formula & space group & case & method & remark & result \\
\hline
zinc-blende gallium arsenide & - & molybdenum interstitial, N↑ − N↓ equivalent to 2 μB at q = +2 and 1 μB at q = +1 & HSE & - & E(+/2+) - E_VBM 0.37 eV; E_CBM - E(+/2+) 0.98 eV \\
a-In–Ga–Zn–O with cation ratio In:Ga:Zn = 4:2:3 & - & O atom (bonded to 1 In, 1 Ga and 1 Zn; 3.92 Å from the defect) at an O vacancy holding two H (charge 0; as two H on metals; the missing O was bonded to 1 In, 1 Ga and 2 Zn; nearest metals Ga at 1.6 Å, Zn at 1.9 Å, In at 2.5 Å, Zn at 2.7 Å and Zn at 3.4 Å) & HSE06 on r2SCAN geometries & such values missed their lab check; a learned potential made the glass & oxygen-17 quadrupolar coupling C_Q -4.83 MHz \\
hydroxylated wurtzite ZnO(0001), with 5.6 bridging OH per nm² & - & ordered monolayer of the aminosilane C8H21NSi (O-H* + R-SiMe2(NMe2) → O-SiMe2R* + HNMe2, R = butyl), grafting density 2.77 molecules/nm², 1 per simulation cell & rev-vdW-DF2 & the polar slab has an unscreened field & number of gauche defects in the tails 0 per cell; average number of molecule–surface bonds 1 per molecule; Si_ads–O_surf bond distance 1.65 Å \\
Al3Ni2 & P-3m1 & vacancy-mediated bismuth diffusion, from Bi_Ni plus V_Ni, ground-state pair has Bi moved to the Al sublattice, rich-limit chemical potentials from the elements or vanishing vacancy formation energy, competing compounds neglected & PBEsol on r2SCAN geometries & the same calculation in r2SCAN missed its lab check; an upper bound; diffusion in real samples may be far faster & Ea for diffusion, equilibrium cv, Ni-rich 3.13 eV; Ea for diffusion, equilibrium cv, Al-rich 1.57 eV \\
lone Co adatom on the Cu-alloyed Ru(0001) surface, with Cu in 25% of top-layer sites & - & - & r2SCAN+rVV10 & this method missed its lab check on metal adatoms; the slab's magnetism may be an artefact; the added element's arrangement is assumed & adsorption energy referenced to the isolated gas-phase atom (negative if bound) -4.038 eV \\
monoclinic gallium oxide & - & fluorine–vacancy defect pair (F_O–V_Ga), mean bond lengths 1.84 Å to the 4 O neighbours of the Ga site and 1.91 Å to the 3 Ga neighbours of the O site, net magnetization 3 μB at charge +1 and 2 μB at charge 0, metastable configuration of charge +1 & DD-r2SCAN & such values missed their lab check & vertical emission energy for radiative electron capture at charge state +1 2.69 eV; vertical photoionization energy for electron emission from charge state 0 5.48 eV \\
m-zirconia & - & carbon–lanthanum defect pair (C_O–La_Zr), charge 0, at a 4-fold site of O, C1 symmetry, local vibrational mode: the highest of 2, mainly a stretch of O-C & r²SCAN & - & mode kinetic energy fraction on the defect C 0.57; fractional contribution to the kinetic energy of the mode from one oxygen atom located 1.40 Å from the defect carbon 0.42 \\
triniobium aluminide & Pm-3n & freestanding 0.72-nm-thick (100)-oriented thin film, slab of 5 atomic layers ending in aluminum/niobium planes on both sides & r²SCAN & magnetic here, unlike the bulk, perhaps spuriously & separation of atomic planes 1 and 2 from the top after relaxation 1.055 Å; separation of atomic planes 2 and 3 from the top after relaxation 1.432 Å; separation of atomic planes 3 and 4 from the top after relaxation 1.432 Å \\
amorphous SiO2 with 4.1 OH/nm² & - & band of the antisymmetric Si-O stretch of OH bonded to Si (mixed with the bend of OH bonded to Si; one mode per cell) at the reacting site before the step O-H* + HfCl4 → O-HfCl3* + HCl, in-plane cell area of 1.5 nm² & rev-vdW-DF2 & such values missed their lab check in r2SCAN+rVV10; one small patch, and a learned potential made the glass & harmonic normal-mode frequency 1019 cm⁻¹ \\
polar orthorhombic (Pca21) HfO2 with Y on 6.25% of the cation sites and V on 6.25% of the cation sites & - & stress-free, one quasi-random Hf28Y2V2O64 cell, single domain, axis 1 the long one and 3 along the polarization as counted from fluorite & r²SCAN & not checked against measurements & elastic stiffness coefficient c11 (Voigt notation) 243 GPa; elastic stiffness coefficient c22 (Voigt notation) 359 GPa; elastic stiffness coefficient c33 (Voigt notation) 377 GPa; elastic stiffness coefficient c23 (Voigt notation) 118 GPa; elastic stiffness coefficient c13 (Voigt notation) 69 GPa; elastic stiffness coefficient c12 (Voigt notation) 86 GPa \\
a-In–Ga–Zn–O with cation ratio In:Ga:Zn = 1:4:1 & - & O atom (bonded to 2 In, 1 Ga and 1 Zn; 2.46 Å from the defect) at interstitial H (charge +1; as a hydroxyl; nearest metals Zn at 2.4 Å, In at 2.7 Å, In at 2.8 Å, Zn at 2.9 Å and Ga at 3.2 Å) & LAK on r2SCAN geometries & such values missed their lab check; a learned potential made the glass & oxygen-17 quadrupolar coupling C_Q -2.68 MHz \\
InMe3 adsorbed on GaN(0001), with H on three in four of the top Ga atoms & - & undissociated, 0.95 molecules/nm² & RPBE-D3//r2SCAN+rVV10 & not checked against measurements; the slab has an unscreened polarization field; at best metastable, as a reacted form is lower in r2SCAN+rVV10; a bond of the surface opens & adsorption energy, defined as E(adsorbate/surface) − E(surface) − E(free adsorbate) -0.86 eV \\
diamond-cubic germanium & - & vacancy–hydrogen defect pair (V_Ge–H_i), at the measured lattice, charge -2, spin 1/2, about Cs symmetry, nucleus: H with 1 Ge at 1.55 Å, part of the defect, 2.64 Å from the atom with the most spin & HSE & probably depends on the cell's size; sensitive to the k-mesh & ¹H HFC Axx (principal value of smallest magnitude) 0.47 MHz; middle principal ¹H HFC value by magnitude 0.76 MHz; largest-magnitude principal value of the ¹H hyperfine tensor -4.12 MHz \\
perovskite SrZrO3 with 2 Zr replaced by Sn in a supercell of 8 formula units & - & single SQS, zero stress, space group P21/m & r2SCAN+rVV10 & not checked against measurements & effective CN of Sn atoms 6; Δr_max(Sn) from the ideal site 0.00 Å; mean distance between zirconium and its coordinating neighbours 2.092 Å; shortest bond distance involving zirconium 2.085 Å; effective CN of Zr atoms 6; Δr_max(Zr) from the ideal site 0.00 Å \\
polar orthorhombic (Pca21) Hf0.5Zr0.5O2 with Sr on 3.12% of the cation sites and compensating vacancies on 1.56% of the O sites & - & clamped to the polar phase's (001) plane at +1% biaxial strain, in its own lowest orientation, one quasi-random Zr16Hf15SrO63 cell & DFT-LDA & not checked against measurements & ΔE relative to the polar Pca2_1 film -5.3 meV per formula unit \\
HfZrO4 & Pc & N on O's site next to W on Hf's site, polar orthorhombic phase, Hf and Zr in alternate (001) planes, charge +3, on the O site with 2 Hf at 2.04 to 2.13 Å and 1 Zr at 2.17 Å, atom: N with 1 O at 1.47 Å, 1 W at 1.86 Å and 1 Zr at 2.31 Å, part of the defect & PBEsol ΔSCF on r2SCAN geometries & such values missed their lab check & N 1s BE shift referenced to the nitrogen-on-oxygen defect with charge -1 3.85 eV \\
Al(CH3)3* → Al(CH3)2* + CH3* on the (110) face of CoAl, Al/Co-terminated, with 3.3 PF3 nm⁻² preadsorbed & - & in-plane cell area 0.91 nm² & harmonic transition-state theory on RPBE//rev-vdW-DF2 & no saddle, as the path falls straight to the products; DFT didn't follow the whole path & log10(sr) at 300 °C, with sr the reactive sticking coefficient without blocking by the layer -16.5 \\
amorphous HfO2 with 6.7 OH/nm² & - & band of the O-H stretch of hydrogen-bonded OH bonded to Hf (one mode per cell) at the reacting site before the step O-H* + HfCl4 → O-HfCl3* + HCl, in-plane cell area of 1.2 nm² & r2SCAN+rVV10 & such values missed their lab check in r2SCAN+rVV10; one small patch, and a learned potential made the glass; rough for a hydrogen-bonded group & anharmonic frequency (Morse estimate) 3440 cm⁻¹ \\
single Au atom on freestanding pristine monolayer 1T-ZrS2 & - & - & HSE06+rVV10 on r2SCAN+rVV10 geometries & not checked against measurements & trans-sheet penetration energy barrier measured from the deepest adsorption or binding site 2.20 eV \\
dizirconium silicide & I4/mcm & rearranged defect originating from C_Zr & PBEsol + defect scattering theory & not checked against measurements; a host atom left its site as it relaxed & average residual resistivity per at.% over crystal directions, dilute limit 61.2 μΩ cm per at.% \\
transition state of the gas-phase protolysis Rh(EtCp)(CO)2 + CH3OH → Rh(CH3O)(CO)2 + EtCpH & - & singlet path; EtCpH: 1-ethylcyclopentadiene & ωB97X-D3(BJ) & - & incipient H–C bond distance 1.27 Å; Mayer's bond order for the nascent hydrogen-carbon bond 0.61 \\
gas-phase conversion of RhCl3 to Rh(OOH)Cl2 via protonolysis by H2O2 with release of HCl & - & - & r2SCAN-D4//ωB97X-D3(BJ) & the same calculation in ωB97M-V missed its lab check on activation energies; the saddle lies below the separated products; a ground state's spin is unsure & 298 K activation enthalpy for the singlet channel measured from the separated-reactant asymptote -64.1 kJ/mol \\
bare TiN(100) & - & ordered monolayer of the thiol C6H5F9S (R-SH → RS* + ½ H2, R = 1H,1H,2H,2H-perfluorohexyl), 3.2 molecules per nm², 2 per cell & rev-vdW-DF2 & this kind of calculation missed its lab check; such changes were mostly too negative & ΔWF upon coating 1.98 eV \\
3C-silicon carbide & - & magnesium substitutional on silicon, 3C polytype, charge +1, spin 3/2, about Td symmetry, nucleus: Mg with 4 C at 2.13 Å, part of the defect, 2.13 Å from the atom with the most spin & DD-PBE0 on HSE06 geometries & - & magnesium-25 quadrupole coupling constant eQV_zz/h 0.00 MHz; Voronoi spin population of the atom 0.152 electrons \\